GGA-PBEsol predicts that TaIrSi [Pnma] (r2SCAN structure, axes b < a < c) has a ballistic conductance per area (across the (001) plane) of 0.139 ×10¹⁵ S/m², a ballistic conductance per area (across the (100) plane) of 0.159 ×10¹⁵ S/m², a ballistic conductance per area (across the (010) plane) of 0.200 ×10¹⁵ S/m², a ballistic conductance per area (across the (110) plane) of 0.187 ×10¹⁵ S/m², a ballistic conductance per area (across the (101) plane) of 0.152 ×10¹⁵ S/m² and a ballistic conductance per area (across the (011) plane) of 0.192 ×10¹⁵ S/m².
r2SCAN + spin-orbit coupling predicts that Li3Pd [Fm-3m] (r2SCAN structure) has a ballistic conductance per area (across the (001) plane) of 0.590 ×10¹⁵ S/m², a ballistic conductance per area (across the (110) plane) of 0.543 ×10¹⁵ S/m² and a ballistic conductance per area (across the (111) plane) of 0.581 ×10¹⁵ S/m².
HSE06 hybrid DFT predicts that body-centered cubic Rb (crystal structure from r2SCAN) has a ballistic conductance per area (across the (001) plane) of 0.285 ×10¹⁵ S/m², a ballistic conductance per area (across the (110) plane) of 0.283 ×10¹⁵ S/m² and a ballistic conductance per area (across the (111) plane) of 0.285 ×10¹⁵ S/m².
r2SCAN meta-GGA predicts that hexagonal Ru$_{2}$B$_{3}$ [P6$_{3}$/mmc, hexagonal] (crystal structure from r2SCAN) has a ballistic conductance per area (across the (0001) plane) of 0.349 ×10¹⁵ S/m², a ballistic conductance per area (across the (10-10) plane) of 0.505 ×10¹⁵ S/m², a ballistic conductance per area (across the (11-20) plane) of 0.538 ×10¹⁵ S/m² and a ballistic conductance per area (across the (10-11) plane) of 0.517 ×10¹⁵ S/m².
LAK gives tetragonal InCuPt$_{2}$ [P4/mmm, tetragonal] (crystal structure from r2SCAN) a ballistic conductance per area (across the (001) plane) of 0.584 ×10¹⁵ S/m², a ballistic conductance per area (across the (100) plane) of 0.444 ×10¹⁵ S/m², a ballistic conductance per area (across the (110) plane) of 0.451 ×10¹⁵ S/m², a ballistic conductance per area (across the (101) plane) of 0.543 ×10¹⁵ S/m² and a ballistic conductance per area (across the (111) plane) of 0.520 ×10¹⁵ S/m².
HSE06 hybrid DFT predicts that orthorhombic NiP [Pbca, orthorhombic] (r2SCAN-optimized geometry with lattice parameters a < c < b) has a ballistic conductance per area (across the (111) plane) of 0.231 ×10¹⁵ S/m².
r2SCAN meta-GGA predicts that Lu3TlC [Pm-3m] (r2SCAN structure) (remark: its Fermi surface is small, so slight doping could change this greatly) has a ballistic conductance per area (across the (001) plane) of 0.0382 ×10¹⁵ S/m², a ballistic conductance per area (across the (110) plane) of 0.0347 ×10¹⁵ S/m² and a ballistic conductance per area (across the (111) plane) of 0.0355 ×10¹⁵ S/m².
LAK gives cubic Ru$_{2}$Mg$_{3}$ [P4$_{1}$32, cubic] (crystal structure from r2SCAN) a ballistic conductance per area (across the (001) plane) of 0.220 ×10¹⁵ S/m², a ballistic conductance per area (across the (110) plane) of 0.231 ×10¹⁵ S/m² and a ballistic conductance per area (across the (111) plane) of 0.244 ×10¹⁵ S/m².